- MgHgSeTe (space group Pmm2): evGW@r²SCAN calculated largest gap near EF 1.253 eV, calculated E_LUMO − E_HOMO 1.253 eV